tetragonal K2HgSnTe4 in I-42m was studied in r²SCAN+rVV10, where its lowest antisite pair formation energy equals 0.50 eV. Within r²SCAN+rVV10, orthorhombic CsYZnTe3 in Cmcm is found to have a lowest antisite pair formation energy of 1.93 eV. Within r²SCAN+rVV10, tetragonal AgCuHgSnSe4 in I-4 (elements: metals) is found to have a lowest antisite pair formation energy of 0.11 eV. cubic GeSi7 in P-43m was studied in DFT (r2SCAN), where its lowest antisite pair formation energy equals -0.01 eV. Within r²SCAN+rVV10, rock-salt SnTe in Fm-3m is found to have a lowest antisite pair formation energy of 1.57 eV. Within DFT (r2SCAN), Pa3Al in I4/mmm is found to have a lowest antisite pair formation energy of 0.55 eV. Within hybrid DFT (HSE06), SrCu2GeS4 in P3221 (remark: another defect is cheaper) is found to have a lowest antisite pair formation energy of 2.25 eV. Within r²SCAN+rVV10, Au2TeS in Cm is found to have a lowest antisite pair formation energy of 1.35 eV.